First-principles data

Ni(CH2CHCH2)Cp adsorbed on Ni/Si-terminated NiSi(111) precovered with 4.3 I per nm², surface cell area 1.16 nm² by rev-vdW-DF2 (remark: this method missed its lab check on clean surfaces; it binds differently on the clean surface) => weakening of adsorption relative to the clean surface (positive if weaker) 1.08 eV
clean α-quartz SiO2(0001), reconstructed with Si–O–Si bridges, C atom (bonded to 3 H and Al; one of 2 alike) of intact adsorbed AlMe2(OiPr), 0.70 nm⁻² coverage by r2SCAN on r2SCAN+rVV10 geometries => atoms-in-molecules (AIM) charge on C in the ground state -0.74 e, Bader charge of C with the core hole (hole charge included) -1.39 e, ΔN_Bader of the adsorbate (core-hole state minus ground state, overestimates charge transfer) 0.06
amorphous 5:1:6 indium-gallium-zinc oxide, In atom (bonded to 5 O; to 6 O without the defect; 2.18 Å from the defect) at an O vacancy (charge +2; the missing O was bonded to 2 In and 2 Zn; nearest metals Zn at 2.1 Å, In at 2.2 Å, In at 2.6 Å, Zn at 2.8 Å and Zn at 3.1 Å) by r2SCAN (remark: such values missed their lab check, which had only other elements; a learned potential made the glass) => ¹¹⁵In quadrupolar coupling constant C_Q 93 MHz, electric-field-gradient (EFG) asymmetry η 0.62
gaseous ZrCl2(OMe), name: dichloro(methoxo)zirconium by G0W0@ωB97X-D3(BJ)//ωB97X-D3(BJ) (remark: not checked against measurements) => EB of occupied level 13 (numbered from the HOMO, degenerate levels grouped) 37.2 eV, EB of occupied level 14 (numbered from the HOMO, degenerate levels grouped) 38.1 eV
vanadium aluminum carbide (V2AlC) [P63/mmc, No. 194], Cl bound to the Al vacancy by RPBE on rescaled r2SCAN geometries (remark: not checked against measurements) => common logarithm of the vacancy content per matrix atom that puts half of the Cl in Cl–vacancy complexes at 100 °C -50.5, common logarithm of the vacancy content per matrix atom that puts half of the Cl in Cl–vacancy complexes at 400 °C -28.5, common logarithm of the vacancy content per matrix atom that puts half of the Cl in Cl–vacancy complexes at 800 °C -18.3
monoclinic zirconia, H_{i}–Y_{Zr} pair, charge 0, atom: Zr with 7 O at 2.09 to 2.20 Å and 1 H at 2.36 Å, 2.4 Å from the defect by HSE06 ΔSCF on r2SCAN geometries (remark: such values missed their lab check, which had only other elements) => Zr 3d core-level shift relative to the perfect crystal 0.17 eV
amorphous 1:3:2 indium-gallium-zinc oxide, O atom (bonded to 2 Ga and 2 Zn; 3.58 Å from the defect) at an O vacancy (charge 0; the missing O was bonded to 1 In, 2 Ga and 1 Zn; nearest metals In at 1.6 Å, Ga at 2.0 Å, Zn at 2.1 Å, Ga at 2.2 Å and Zn at 3.6 Å) by r2SCAN (remark: such values missed their lab check; a learned potential made the glass) => ¹⁷O quadrupolar coupling constant C_Q 2.99 MHz, electric-field-gradient (EFG) asymmetry η 0.27
amorphous oxide of Ga and Zn in the atomic ratio 2:1, O atom (bonded to 2 Ga and 1 Zn; 2.91 Å from the defect) (the lower in shift of 2 such) at an O vacancy with two H 3.4 and 5.8 Å away (charge +2; as one H on metal and a hydroxyl; the missing O was bonded to 2 Ga and 1 Zn; the metals nearest to the vacant site are Ga at 1.7 Å, Ga at 2.0 Å, Zn at 2.2 Å, Ga at 3.3 Å and Zn at 3.4 Å) by r2SCAN (remark: not checked against measurements; a learned potential made the glass; includes a lasting rearrangement of the glass; without the cell's charged background, about 0.2 eV higher per unit of positive charge; with the core hole its sign may differ) => initial-state O 1s binding energy relative to the average for oxygen in the defect-free film -0.09 eV, initial-state O 1s core-level shift (CLS) from the same atom's binding energy in the pristine structure 0.06 eV
Si dangling-bond defect with one Si-O and two Si-Si back bonds near the interface between the HfO2/SiO2 gate dielectric and Si(001) (model 2), 0.5 Å into the Si from interface 1, the upper (001) face of Si against SiO2, total charge 0, reaction: Si• + HF → Si-F + H by r2SCAN + harmonic transition-state theory (remark: one path at one site in one model; the released atom ends up bonded, not free; only H's modes are counted, with one too many at the saddle; no tunnelling; not checked against measurements) => kH/kD for the reverse reaction at 125 °C 1.3, kH/kD for the reverse reaction at 400 °C 1.1
bare Rh(111), band of the symmetric Mo-O stretch of O bonded to Mo and Rh (one mode per cell) at the reacting site after the step MoO2Cl2 → MoO2Cl* + Cl*, 1.0 nm² cell by rev-vdW-DF2 (remark: the product may have lower forms) => average length of the bonds undergoing the stretching vibration 1.771 Å
amorphous GeSe, reaction Ge-Se + HCl → Ge-Cl + H-Se of one molecule with one Ge-Se bond, at one 2.43 Å bond picked as typical, with the attacked Ge bonded to 2 Se and 1 Ge, and the leaving Se to 2 Ge at an angle of 104° to the bond by r2SCAN+rVV10 (remark: this method missed its lab check on reaction energies; a learned potential made the glass; the attacked bond doesn't fully break) => reaction energy ΔE referenced to the isolated molecule and the bare glass, negative if favorable 0.59 eV
bare Ta(110), surface Ta atom (bonded to 10 Ta, and to O and Ru of the adsorbate; 0.1 Å above the adsorbate-free surface's top heavy atom) beside reacted RuO4 (split into ORu (on Ta) and 3 × O (on Ta)), coverage 0.81 per nm² by PBEsol ΔSCF on r2SCAN+rVV10 geometries (remark: its lab check passed, but had no case like this; other products may be lower) => Ta 4f7/2 binding energy (referenced to the Fermi level, calibrated to one measured line) 22.37 eV, ΔEB(Ta 4f7/2) relative to the substrate line 0.80 eV
polar orthorhombic (Pca21) HfO2 with Al on 12.5% of the cation sites and compensating vacancies on 3.12% of the O sites, (001) film at -2% biaxial strain, one quasi-random Hf28Al4O62 cell by r2SCAN+rVV10 (remark: a more distorted form of the stress-free polar phase is lower) => average Bader charge per O atom -1.40 e
HfZrO4 [Pc], Au on Hf's site, net spin 0 μB at charge -3 and 1 μB at charge -4 by DD-r2SCAN (remark: it has rearranged away from the named sites; one charge is never the lowest (negative U); from an extrapolated curve; such values missed their lab check) => relaxation energy in charge state -4, from the equilibrium geometry of charge state -3 1.67 eV, Huang–Rhys S of the final charge state -4 after a vertical transition at the geometry of charge state -3 79
amorphous In-Ga-Zn oxide (In:Ga:Zn = 1:4:1), O atom (bonded to 1 In and 2 Ga; 2.70 Å from the defect) at an O vacancy holding two H (charge +2; as one H on metal and a hydroxyl; the missing O was bonded to 3 Ga and 1 Zn; nearest metals Ga at 1.8 Å, Ga at 2.0 Å, Ga at 2.4 Å, Zn at 2.7 Å and Ga at 3.5 Å) by r2SCAN (remark: not checked against measurements; a learned potential made the glass; without the cell's charged background, about 0.2 eV higher per unit of positive charge; with the core hole its sign may differ) => initial-state O 1s binding energy relative to the average for oxygen in the defect-free film 0.17 eV, initial-state O 1s core-level shift (CLS) from the same atom's binding energy in the pristine structure 0.28 eV
amorphous 2:1:3 indium-gallium-zinc oxide, O atom (bonded to 3 In and 1 Zn at 2.00 to 2.27 Å), pristine, quenched model 3 by r2SCAN (remark: such values missed their lab check; a learned potential made the glass) => ¹⁷O quadrupolar coupling constant C_Q 4.22 MHz, electric-field-gradient (EFG) asymmetry η 0.64
surface reaction TiCl4* + SiCl3* → TiCl3* + SiCl4* on the mixed Si/Ti-terminated C54-TiSi2(131) surface (axes a < b < c) by harmonic transition-state theory on RPBE//rev-vdW-DF2 (remark: further bonds break past the saddle) => log10 of the forward rate constant in site⁻¹ s⁻¹ at 200 °C and unit coverages -2.3, log10 of the forward rate constant in site⁻¹ s⁻¹ at 300 °C and unit coverages 0.3, log10 of the forward rate constant in site⁻¹ s⁻¹ at 400 °C and unit coverages 2.2, log10(k_rev/s⁻¹) at 300 °C, per site at unit coverages 6.5
amorphous In-Ga-Zn oxide (In:Ga:Zn = 3:2:1), H atom (neighbours Ga at 1.64 Å (which has 3 O), In at 2.29 Å (5 O); nearest O at 2.60 and 2.70 Å) at an O vacancy holding two H (charge +2; as one H on metal and a hydroxyl; the missing O was bonded to 2 In and 2 Ga; nearest metals Ga at 1.7 Å, In at 2.3 Å, In at 2.4 Å, Ga at 2.6 Å and In at 3.5 Å) by HSE06 on r2SCAN geometries (remark: such values missed their lab check, which had only other elements; a learned potential made the glass) => quadrupolar coupling C_Q(²H) 0.058 MHz, electric-field-gradient (EFG) asymmetry η 0.30
ZB gallium arsenide, Li_{i}–Be_{Ga} pair, charge 0, C3v symmetry, local vibrational mode: the highest of 4 by r2SCAN (remark: may depend on the cell's size and k-points) => harmonic vibrational frequency 572 cm-1, harmonic wavenumber ν̃ of the ⁶Li-labeled defect (⁶Li replacing ⁷Li) 575 cm-1
molybdenum mononitride (MoN) [Pnma, No. 62], Bi_{N} defect by r2SCAN => Bi Bader charge -0.30 e, magnetic moment on the Bi atom 0 μ_B, V_rel 22.9 Å3, closest Bi-Mo contact 2.48 Å, closest Bi-N contact 2.88 Å
bare wurtzite ZnO(10-10), surface Zn atom (bonded to 2 O, and to 2 F of the adsorbate; 0.2 Å above the adsorbate-free surface's top heavy atom) beside intact adsorbed MoF6, coverage 0.75 per nm² by HSE06 ΔSCF on r2SCAN+rVV10 geometries (remark: its lab check passed, but had no case like this; its calibration, in a metal, may not carry over; at best metastable, as a reacted form is lower; a bond of the surface opens) => BE(Zn 2p3/2) relative to E_vac of the surface prior to adsorption (single-line experimental calibration) 1027.27 eV
the reaction Ru(EtCp)2* → Ru(EtCp)* + (EtCp)* on Ru(0001) precovered with 7.5 CO per nm², 1.59 nm² cell by harmonic transition-state theory on rev-vdW-DF2 (remark: this method missed its lab check on clean surfaces' barriers; DFT didn't follow the whole path; may be too fast, as any rise to the separated fragments isn't counted) => log10 of the forward rate constant in s⁻¹ at 200 °C -0.1, log10 of the forward rate constant in s⁻¹ at 300 °C 2.1, log10 of the forward rate constant in s⁻¹ at 400 °C 3.7
Sc substituted for one N atom 4.3 Å below the TiN(100) surface, relaxed Sc position: off-site by BEEF-vdW on rescaled rev-vdW-DF2 geometries (remark: the same calculation in rev-vdW-DF2 missed its lab check on pure metals) => Sc-for-N substitution energy vs. solid Sc (Sc source) and NH3(g) less 3/2 H2 (N sink) 9.53 eV
α-Al2O3(1-102) (initially bare) at a coverage of 0.8 HF/nm², 1.22 nm² surface cell by r2SCAN+rVV10 => Q_Bader (mean) of added F bound to 1 Al -0.88 e, d_F-Al (avg.), added F bound to 1 Al 1.721 Å
BN [F-43m], C on B's site next to C on B's site, in its lowest form at each charge by DD-r2SCAN (remark: the pair may not be bound; not checked against measurements) => lowest principal elastic dipole moment at charge +2 and EF = Ev (positive sign: defect expands the lattice) -6.0 eV, middle principal elastic dipole moment at charge +2, Fermi level at VBM (sign convention: positive expands the crystal) -5.2 eV, largest elastic dipole eigenvalue at charge +2, Fermi energy at the valence-band maximum (positive if the lattice expands) -4.7 eV
Sb(C6H4O7)(H2O)2⁻ (aq), roughly square pyramidal, singlet, ligand bound by 1 alcohol O and 2 carboxyl O; ligand, in any protonation state: citrate by B3LYP-D4/C-PCM with no outer waters => O–H bond length of the H with the most positive partial charge 0.972 Å, vibrational ZPE 405.2 kJ/mol, coordination number of Sb 5
the reaction AlI3* → AlI2* + I* on Al-terminated Al3Ta(110) precovered with 7.2 Br per nm², 1.4 nm² cell by rev-vdW-DF2 (remark: the layer has a lower arrangement that the search missed; the surface itself rearranges; counts from the reactant's rearranged layer; may include a further rebuilding of the surface) => Al-I bond length in the transition state (breaking bond) 3.04 Å, TS imaginary mode frequency with a frozen slab (absolute value) 12 cm-1, q_ads(TS), net Bader charge 0.07 e, zero-point energy correction to the forward activation energy -0.01 eV
amorphous oxide of In and Ga in the atomic ratio 1:2, O atom (bonded to 3 Ga; 3.82 Å from the defect) at interstitial H (charge +1; as a hydroxyl; nearest metals Ga at 2.4 Å, Ga at 2.4 Å, Ga at 3.0 Å, Ga at 3.1 Å and In at 3.4 Å) by HSE06 on r2SCAN geometries (remark: such values missed their lab check; a learned potential made the glass) => ¹⁷O quadrupolar coupling constant C_Q 6.20 MHz
dissociation of adsorbed CH3NH2 into adsorbed CH3NH and H on the Al/Ru-terminated RuAl(110) surface by harmonic transition-state theory on rev-vdW-DF2 (remark: this method missed its lab check on barriers) => log10 of the forward rate constant in s⁻¹ at 200 °C 3.0, log10 of the forward rate constant in s⁻¹ at 300 °C 4.7, log10 of the forward rate constant in s⁻¹ at 400 °C 5.9, log10(k_rev/s⁻¹) at 300 °C, per site at unit coverages 2.3, log10 of the fraction of gas-phase collisions with the surface that lead to reaction at 300 °C -1.7
iridium (Ir) [Fm-3m, No. 225], [1-10] step on the (110) surface, no reconstruction, monolayer-high, from the (5 5 -1) vicinal surface with 9.6 Å wide terraces by LDA on rescaled PBEsol geometries (remark: rough, as it depends on the slab's thickness; such dipoles came out smaller than the few measured ones) => step-induced dipole moment μ per edge repeat (μ > 0 lowers the work function) -0.039 D
S on C's site with added H near the interface of SiO2 on 4H-SiC(11-20), 2.2 Å into the 4H-SiC from interface 1 by r2SCAN (remark: one site in one model; a metastable level in HSE06; the same calculation in HSE06 missed its lab check) => thermodynamic transition level ε(0/-1) relative to the 4H-SiC valence band maximum 2.23 eV
CaF2 [Fm-3m], Au on Ca's site by r2SCAN (remark: this charge state isn't settled) => nearest-neighbor Au-F distance (charge state +2) 1.97 Å, off-center distance of the Au dopant, charge state +2 0.00 Å, nearest-neighbor Au-F distance (charge state +1) 1.99 Å, off-center distance of the Au dopant, charge state +1 0.00 Å